Computed values

## Sr₂OPo (P4/nmm)
mTASK results
me*: 0.35 m₀

## Ir-Pt-Ni-Al compound IrPtNi₂Al₄ (I4mm), (100) surface plane, 6.1 Å film
DFT (r2SCAN) results
⟨dNN⟩: 2.507 Å
height difference between the highest and lowest nuclei in the film: 4.342 Å
closest atom–atom distance: 2.404 Å

## PbCd₃Se₄ (lead cadmium selenide) (Cm)
DFT (r2SCAN) results
harmonic average of the effective mass of holes over crystal directions: 0.735 m₀
isotropic shear modulus μ (Hill approximation): 9.09 GPa
E_VRH: 24.91 GPa
Poisson's ratio from the Hill-averaged bulk and shear moduli: 0.370
longitudinal wave speed cL in a polycrystal: 2.695 km s⁻¹
transverse sound velocity vt of the polycrystalline aggregate: 1.224 km s⁻¹

## Pt-Ni-Ga compound Pt₂Ni₈Ga (C2/m), (110) surface plane, 10.4 Å film
hybrid DFT (HSE06) results
remark: doubtful
WF: 4.37 eV

## RhMnAsO (P4/nmm), neutral manganese monovacancy, 32-atom cell
hybrid DFT (HSE06) results
DOS near EF (about ±0.4 eV): 0.126 states/eV per atom
spin polarization near the Fermi level: 27.99 %
total spin moment ms of the cell: 5.583 Bohr magnetons
largest on-site spin moment: 4.262 Bohr magnetons

## PdNiIn2 (Fm-3m)
N12 results
DOS near EF (about ±0.4 eV): 0.427 states/eV per atom

## Sn₂Pb₃S₂Te₃ (Cm), (010) surface plane, 8.7 Å film
rev-vdW-DF2 results
E_vac − E_CBM: 3.97 eV

## SnAsTe3, P substituting for As in a sheet, 1 in 7
PET-OMat-S (machine-learned potential) results
substitutional energy: 0.48 eV

## Al₃GaN₃P (Amm2), neutral phosphorus monovacancy, 64-atom cell, from the pure elements
hybrid DFT (HSE06) results
remark: doubtful: it includes the strain energy of another functional's geometry
ΔEf: 0.22 eV

## Cd₆MgSe₆Te (R3m), neutral cadmium monovacancy (site 5 of 6), 42-atom cell, from the pure elements
DFT (r2SCAN) results
ΔEf: 3.95 eV

## Sr-Pt-Al compound Sr₂Pt₂Al₃ (C2/m)
MACE-MPA-0 (machine-learned potential) results
formation energy from the elements: -0.82 eV atom⁻¹

## ZrMoO₅ (zirconium molybdenum oxide) (C2/c), hydrogen-on-oxygen substitution (site 2 of 3), 1 in 20
DD-r²SCANH results
remark: doubtful: the result may have an error that comes from the set-up or the analysis
largest on-site spin moment: 0.467 Bohr magnetons

## La₄Sb₃Bi (I4/mmm)
MACE-MPA-0 (machine-learned potential) results
formation energy from the elements: -1.23 eV atom⁻¹

## Sn₄BiTe₅ (tin bismuth telluride) (I4/m), (110) surface plane, 14.1 Å film
r²SCAN+SOC results
remark: doubtful
DOS near EF (about ±0.2 eV): 0.258 states/eV per atom

## SrAgSbSe3 (P21/m)
DFT (r2SCAN) results
remark: doubtful
relative permittivity εr (electronic contribution, averaged over directions): 9.604
n∞ (orientational average): 3.099

## Mg-Sc-Zn compound Mg₂ScZn (I4/mmm), (100) surface plane, 9.0 Å film
r²SCAN+D3(BJ) results
remark: doubtful: it includes the strain energy of another functional's geometry
γ_surf: 1.32 J m⁻²

## In₅P₄Sb (Cm), (010) surface plane, 4.2 Å film
DFT (r2SCAN) results
E_vac − E_CBM: 3.49 eV

## Cu₂GaAlS₄ (copper gallium aluminum sulfide) (Fmm2)
SevenNet-0 (machine-learned potential) results
V/N: 18.9 Å^3/atom

## CaTl₂O₄ (calcium thallium oxide) (Cmcm), germanium-on-thallium substitution, 1 in 12
optB86b-vdW results
remark: doubtful: it includes the strain energy of another functional's geometry
substitutional energy: -2.47 eV

## Hf₃Si₂ (hafnium silicide) (P4/mbm), arsenic-on-silicon substitution, 1 in 12
OFR2 results
remark: doubtful: it includes the strain energy of another functional's geometry
substitutional energy: -0.38 eV

## Fe-Zn-Al compound Fe₃ZnAl₄ (P4/mmm), neutral aluminum antisite on the iron site (site 1 of 3), 32-atom cell
DFT (PBEsol) results
remark: doubtful
DOS near EF (about ±0.4 eV): 0.666 states/eV per atom
spin polarization near the Fermi level: -9.35 %
total spin moment ms of the cell: 1.798 Bohr magnetons
largest on-site spin moment: 1.353 Bohr magnetons

## Y-Rh-Au compound Y₂Rh₂Au (P4/mbm), (100) surface plane, 7.1 Å film
DFT (r2SCAN) results
DOS near EF (about ±0.2 eV): 0.602 states/eV per atom

## La-Ir-Al-Sn compound La₂Ir₄AlSn₃ (P4̄m2), germanium-on-aluminum substitution, 1 in 4
DFT (PBEsol) results
DOS near EF (about ±0.4 eV): 0.608 states/eV per atom

## Au3Ag2In3 (P63/mcm), Ni substituting for Ag, 1 in 8
DFT (r2SCAN) results
substitutional energy: 0.66 eV